Calculated properties

Task: estimate the DFT-LDA result for substitutional rhenium on the silicon site in tetragonal Ba3SiO5 (tribarium silicate) [I4/mcm] (on 1 of 4 sublattice sites) (remark: doubtful: it includes the strain energy of another functional's geometry).
Answer: substitutional energy 6.97 eV

Task: estimate the HSE06 hybrid DFT result for substitutional selenium on the scandium site in thortveitite (scandium disilicate) [C2/m] (on 1 of 8 sublattice sites) (remark: doubtful).
Answer: theoretical widest band gap in the vicinity of the Fermi level 2.159 eV

Task: estimate the r2SCAN meta-GGA result for a neutral rhodium-on-copper antisite defect in rhombohedral CuRhF6 [R-3] (32 atoms per supercell).
Answer: net μ_spin per cell 6 Bohr magnetons and max. atomic spin moment ms 0.933 Bohr magnetons

Q: What does MACE-MPA-0 (machine-learned potential) give for monoclinic Ti6RhNi5 [C2/m]?
A: The polycrystalline shear modulus in the Voigt-Reuss-Hill approximation is 29.81 GPa, the Young's modulus (Voigt–Reuss–Hill average) is 83.45 GPa, the Poisson's ratio (Voigt–Reuss–Hill average) is 0.400, the aggregate compressional wave velocity VP is 5.099 km s⁻¹, the transverse sound velocity vt of the polycrystalline aggregate is 2.083 km s⁻¹ and the elastic-constant Debye temperature TD is 292.9 K.

Task: estimate the r2SCAN meta-GGA result for monoclinic BaSrY2O5 [Cm].
Answer: polycrystalline shear modulus in the Voigt-Reuss-Hill approximation 47.11 GPa, Young's modulus (Voigt–Reuss–Hill average) 123.8 GPa, excess enthalpy over a mechanical mixture of C2/m Ba2Y2O5 and C2/m Sr2Y2O5 7.296 meV/atom, Poisson's ratio (Voigt–Reuss–Hill average) 0.314, aggregate compressional wave velocity VP 5.717 km s⁻¹ and transverse sound velocity vt of the polycrystalline aggregate 2.979 km s⁻¹

Task: estimate the DFT (PBEsol) result for a (110)-oriented tetragonal MgBeSe2 surface [I-42d] (10.0 Å thick layer).
Answer: theoretical bandgap energy 2.75 eV

Q: What does HSE06 hybrid DFT give for a 2D sheet of HfSe3 (hafnium triselenide)?
A: The theoretical widest band gap in the vicinity of the Fermi level is 1.296 eV and the theoretical HOMO-LUMO gap is 1.296 eV.

Task: estimate the r2SCAN+SOC result for substitutional lithium on the palladium site (next to 3 Ca and 6 In) in trigonal CaPdIn [P31m] (on 1 of 9 sublattice sites).
Answer: density of states within about 0.4 eV of the Fermi energy 0.465 states/eV per atom

Task: estimate the DFT (PBEsol) result for tetragonal Li3Hg2In3S8 [P-4].
Answer: theoretical bandgap energy 1.34 eV

Task: estimate the HSE06 hybrid DFT result for a (11-20)-oriented rhombohedral AuIn2Sn2Sb surface [R-3m] (10.7 Å thick layer) (remark: doubtful: it includes the strain energy of another functional's geometry).
Answer: surface energy 0.30 J m⁻²

Task: estimate the DFT (PBEsol) result for monoclinic MgBi2 [C2/m].
Answer: closest atom–atom distance 3.034 Å

Q: What does HSE06 hybrid DFT give for a (100)-oriented tetragonal Ag2AlBO4 surface [I-4] (12.0 Å thick layer)?
A: The theoretical bandgap energy is 2.32 eV.

Task: estimate the r2SCAN meta-GGA result for a (010)-oriented orthorhombic RhCoCuAl3 surface [Amm2] (8.3 Å thick layer).
Answer: density of states within about 0.2 eV of the Fermi energy 0.382 states/eV per atom

Task: estimate the optB88-vdW result for substitutional barium on the rubidium site in tetragonal RbF2 [I4/mmm] (on 1 of 8 sublattice sites) (remark: doubtful: it includes the strain energy of another functional's geometry).
Answer: substitutional energy -6.11 eV

Task: estimate the r2SCAN+D3(BJ) result for substitutional tin on the antimony site (site 2 of 2) in trigonal AuSb4Te7 [P-3m1] (on 1 of 12 sublattice sites).
Answer: density of states within about 0.4 eV of the Fermi energy 0.370 states/eV per atom

Q: What does PET-OMat-S (machine-learned potential) give for a (110)-oriented tetragonal Mo3Cr surface [P4/mmm] (8.7 Å thick layer)?
A: The surface energy is 2.74 J m⁻².